Computed values

- ordered SrTe0.75S0.25 in Pm-3m, #221, uniaxial strain ε = +1% along [001]: PBE0 calculated band gap 3.47 eV
- ordered TiGe0.5Si0.5O4 in I-4, #82: LDA calculated band gap 2.43 eV
- Nb3Mo13 in Amm2, #38, ε_biax = -2.4% in the (001) plane: r2SCAN+D3(BJ) calculated band gap 0.00 eV
- MgGaAlSe2TeS in P1, P1 order with 67% unlike pairs: HSE calculated band gap 2.76 eV
- Pt3Rh2Al in Cmmm, #65: HSE calculated band gap 0.00 eV
- Sc2Fe2CoAl in C2/m, #12: PBEsol+DMFT calculated band gap 0.00 eV
- Cr2NiAu in P4/mmm, #123, uniaxial strain ε = +2.4% along [110]: MN15-L calculated band gap 0.00 eV
- FeI4 in I-42m, #121: r2SCAN+D3(BJ) calculated band gap 0.00 eV
- MgAgAs-type ErNiSb, ε_biax = -1% in the (110) plane: HSE12s calculated band gap 0.00 eV
- InGa2TeSe2 in P3m1, #156, ε_biax = -2% in the (0001) plane: GW (G0W0@HSE06) calculated band gap 1.69 eV
- Mg2Cd8S6TeSe3 in Pm: rev-vdW-DF2 calculated band gap 0.64 eV
- ordered In0.5Al0.5As in P3m1, #156: evGW0@r2SCAN calculated band gap 1.55 eV